Simulation summary

r2SCAN gives Ni4RhTa in F-43m (+1.5% biaxial strain in the (001) plane) a lowest zone-centre optic mode frequency (negative when imaginary) of 108.5 1/cm.